DFT results

| compound | space group | method | result |
|---|---|---|---|
| La6Mg2N | Fm-3m | DFT (r2SCAN) | absorption of a small sphere in water (400 to 700 nm) 28 μm²/μm³; absorption of a small sphere in water (700 to 1350 nm) 5.5 μm²/μm³ |
| HfSe2S | P21/m | r2SCAN+rVV10 | mean electron mass 0.31 m_e |